homogeneous gas-phase protolytic reaction between SiHCl3 and CH3CH2OH producing SiHCl2OCH2CH3 and HCl by CCSD(T)//ωB97X-D3(BJ) (remark: the same calculation in ωB97M-V missed its lab check on activation energies; part of the path wasn't followed, so the barrier may be higher) => H(TS) − H(separated reactants) at 298 K on the singlet (S = 0) surface 47.4 kJ/mol
gas-phase abstraction Ir(acac)3 + H → Ir(CH3C(O)CHC(CH2)O)(acac)2 + H2, acac: acetylacetonate by PBE0-D3(BJ)//ωB97X-D3(BJ) (remark: the same calculation in ωB97M-V missed its lab check on activation energies) => ΔH‡ (298 K, doublet path, vs. separated reactants) 13.7 kJ/mol
homogeneous gas-phase protolytic reaction between SiCl2F2 and HF producing SiClF3 and HCl by r2SCAN-D4//ωB97X-D3(BJ) (remark: the same calculation in ωB97M-V missed its lab check on activation energies) => H(TS) − H(separated reactants) at 298 K on the singlet (S = 0) surface 85.7 kJ/mol
the gas-phase protolysis Ga(C2H5)2(NH2) + NH3 → Ga(C2H5)(NH2)2 + C2H6 by r2SCAN-D4//ωB97X-D3(BJ) (remark: the same calculation in ωB97M-V missed its lab check on activation energies) => H(TS) − H(separated reactants) at 298 K on the singlet (S = 0) surface 72.5 kJ/mol
homogeneous gas-phase protolytic reaction between Ta(CH3O)Br4 and CH3OH producing Ta(CH3O)2Br3 and HBr by r2SCAN-D4//ωB97X-D3(BJ) (remark: the same calculation in ωB97M-V missed its lab check on activation energies) => H(TS) − H(separated reactants) at 298 K on the singlet (S = 0) surface -20.5 kJ/mol
gas-phase oxidative addition Mo(EtCp)2 + CH4 → MoH(EtCp)2(CH3) by PBE0-D3(BJ)//ωB97X-D3(BJ) (remark: the same calculation in ωB97M-V missed its lab check on activation energies) => H(TS) − H(separated reactants) at 298 K on the singlet (S = 0) surface 54.1 kJ/mol
homogeneous gas reaction MoO2Br2 + H2S → MoO(OH)(SH)Br2 (addition route) by ωB97M-V//ωB97X-D3(BJ) (remark: not checked against measurements) => H(TS) − H(separated reactants) at 298 K on the singlet (S = 0) surface 93.4 kJ/mol
the gas-phase ligand exchange RhH(CO)4 + In(CH3)3 → Rh(CH3)(CO)4 + InH(CH3)2 by r2SCAN-D4//ωB97X-D3(BJ) (remark: not checked against measurements; a far lower saddle may exist) => H(TS) − H(separated reactants) at 298 K on the singlet (S = 0) surface 165.4 kJ/mol
gas-phase protolysis Ru(MeCp)2 + N2H4 → Ru(NH2NH)(MeCp) + MeCpH, MeCpH: 1-methylcyclopentadiene by r2SCAN-D4//ωB97X-D3(BJ) (remark: the same calculation in ωB97M-V missed its lab check on activation energies; the saddle lies below the separated products; part of the path wasn't followed, so the barrier may be higher) => H(TS) − H(separated reactants) at 298 K on the singlet (S = 0) surface 159.2 kJ/mol
homogeneous gas-phase protolytic reaction between GeCl4 and PH3 producing GeCl3PH2 and HCl by PW6B95-D3(BJ)//ωB97X-D3(BJ) (remark: the same calculation in ωB97M-V missed its lab check on activation energies) => H(TS) − H(separated reactants) at 298 K on the singlet (S = 0) surface 140.0 kJ/mol
the gas-phase ligand exchange Al(C2H5)(CH3)Cl + Zn(C2H5)2 → Al(C2H5)2Cl + Zn(C2H5)(CH3) by r2SCAN-D4//ωB97X-D3(BJ) (remark: not checked against measurements; the saddle lies below the separated products) => H(TS) − H(separated reactants) at 298 K on the singlet (S = 0) surface -62.0 kJ/mol
gas-phase ligand exchange MoO2(acac)2 + SiH2I2 → MoO2(acac)I + SiH2IOC(CH3)(CHC(CH3)(O)), acac: acetylacetonate by r2SCAN-D4//ωB97X-D3(BJ) (remark: not checked against measurements; a far lower saddle may exist) => H(TS) − H(separated reactants) at 298 K on the singlet (S = 0) surface 29.8 kJ/mol
gas-phase protolysis Ir(EtCp)(CO)2 + HI → IrI(CO)2 + EtCpH, EtCpH: 1-ethylcyclopentadiene by ωB97M-V//ωB97X-D3(BJ) (remark: this method missed its lab check on activation energies) => H(TS) − H(separated reactants) at 298 K on the singlet (S = 0) surface 98.7 kJ/mol
gas-phase reaction Hf(MeCp)2(CH3)2 + Si(NH2)4 → Hf(MeCp)(CH3)2(NH2) + Si(NH2)3(cyclo[C(CH3)CHCHCHCH]), second reactant: a molecular model of an amino group; surface modeled: silicon nitride by r2SCAN-D4//ωB97X-D3(BJ) (remark: not checked against measurements; another of the model's groups binds in the highest saddle, which may lie too low) => H(TS) − H(separated reactants) at 298 K on the singlet (S = 0) surface 165.9 kJ/mol
vapor-phase ligand metathesis of WO(CH3)F3 with Al(CH3)3 giving WO(CH3)2F2 and Al(CH3)2F by r2SCAN-D4//ωB97X-D3(BJ) (ωB97X-V for some structures) (remark: not checked against measurements; the saddle lies below the separated products) => H(TS) − H(separated reactants) at 298 K on the singlet (S = 0) surface -55.2 kJ/mol
vapor-phase ligand metathesis of WH2(O)F2 with SiH4 giving WH3(O)F and SiH3F by ωB97M-V//ωB97X-D3(BJ) (ωB97X-V for some structures) (remark: not checked against measurements) => H(TS) − H(separated reactants) at 298 K on the singlet (S = 0) surface 38.8 kJ/mol
the gas-phase oxidative addition Rh(acac)(cod) + CH4 → RhH(acac)(CH3)(cod), acac: acetylacetonate, cod: 1,5-cyclooctadiene by PBE0-D3(BJ)//ωB97X-D3(BJ) (remark: the same calculation in ωB97M-V missed its lab check on activation energies) => H(TS) − H(separated reactants) at 298 K on the singlet (S = 0) surface 155.4 kJ/mol
homogeneous gas-phase protolytic reaction between PtCl2(CO)2 and CH3CH2OH producing Pt(CH3CH2O)Cl(CO)2 and HCl by PW6B95-D3(BJ)//ωB97X-D3(BJ) (remark: the same calculation in ωB97M-V missed its lab check on activation energies) => H(TS) − H(separated reactants) at 298 K on the singlet (S = 0) surface 91.0 kJ/mol
the gas-phase protolysis Hf(CH3O)2(OH)2 + H2O → Hf(CH3O)(OH)3 + CH3OH by CCSD(T)//ωB97X-D3(BJ) (remark: the same calculation in ωB97M-V missed its lab check on activation energies; the saddle lies below the separated products; its basis overbinds saddles with such heavy atoms, so the barrier is probably too low) => H(TS) − H(separated reactants) at 298 K on the singlet (S = 0) surface -14.4 kJ/mol
the gas-phase insertion WH2Cp2 + GeH2 → WH(GeH3)Cp2 by ωB97M-V//ωB97X-D3(BJ) (remark: this method missed its lab check on activation energies) => H(TS) − H(separated reactants) at 298 K on the singlet (S = 0) surface -28.3 kJ/mol
vapor-phase ligand metathesis of TaH2Cl3 with SiH4 giving TaH3Cl2 and SiH3Cl by r2SCAN-D4//ωB97X-D3(BJ) (remark: not checked against measurements) => H(TS) − H(separated reactants) at 298 K on the singlet (S = 0) surface 78.4 kJ/mol
gas-phase protolysis Sc(acac)3 + HCl → Sc(acac)2Cl + Hacac, Hacac: acetylacetone (enol), acac: acetylacetonate by PW6B95-D3(BJ)//ωB97X-D3(BJ) (remark: the same calculation in ωB97M-V missed its lab check on activation energies; the saddle lies below the separated products) => H(TS) − H(separated reactants) at 298 K on the singlet (S = 0) surface 1.0 kJ/mol
gas-phase ligand exchange Co(acac)2 + Si2H6 → CoH(acac) + CH3C(O)CHC(CH3)OSiH2SiH3, acac: acetylacetonate by PBE0-D3(BJ)//ωB97X-D3(BJ) (remark: not checked against measurements; the saddle lies below the separated products) => enthalpy change from separated reactants to the quartet-path TS at 298 K 72.6 kJ/mol
homogeneous gas-phase protolytic reaction between VCl4 and CH3OH producing V(CH3O)Cl3 and HCl by PW6B95-D3(BJ)//ωB97X-D3(BJ) (remark: the same calculation in ωB97M-V missed its lab check on activation energies) => ΔH‡ (298 K, doublet path, vs. separated reactants) 17.2 kJ/mol
homogeneous gas-phase protolytic reaction between TiFI3 and HF producing TiF2I2 and HI by CCSD(T)//ωB97X-D3(BJ) (remark: the same calculation in ωB97M-V missed its lab check on activation energies; its basis overbinds saddles with such heavy atoms, so the barrier is probably too low) => H(TS) − H(separated reactants) at 298 K on the singlet (S = 0) surface 41.3 kJ/mol
bimolecular oxidative-addition reaction between CuI(g) and H2O(g) producing CuH(OH)I(g) by ωB97M-V//ωB97X-D3(BJ) (remark: this method missed its lab check on activation energies; part of the path wasn't followed, so the barrier may be higher) => enthalpy barrier at 298 K with respect to the free reactants on the triplet potential energy surface 301.9 kJ/mol
bimolecular oxidative-addition reaction between RhH(CO)3(g) and N2H4(g) producing RhH(NH2)2(CO)3(g) by PW6B95-D3(BJ)//ωB97X-D3(BJ) (remark: the same calculation in ωB97M-V missed its lab check on activation energies; spin-contaminated) => H(TS) − H(separated reactants) at 298 K on the singlet (S = 0) surface 215.9 kJ/mol
gas-phase reaction Hf(MeCp)2(CH3)2 + cyclo[CH2SiH2CH2SiH2] → Hf(CH2SiH2CH2SiH2(cyclo[CHCHCHCHC(CH3)]))(MeCp)(CH3)2, second reactant: a molecular model of a carbosilane ring of two Si; surface modeled: a low-k organosilicate by PBE0-D3(BJ)//ωB97X-D3(BJ) (remark: not checked against measurements; another of the model's groups binds in the highest saddle, which may lie too low; part of the path wasn't followed, so the barrier may be higher) => H(TS) − H(separated reactants) at 298 K on the singlet (S = 0) surface 196.4 kJ/mol